First-principles data

## Ti2TaMo6 in C2/m, #12
HSE06 results
theoretical band-gap energy: 0.0 eV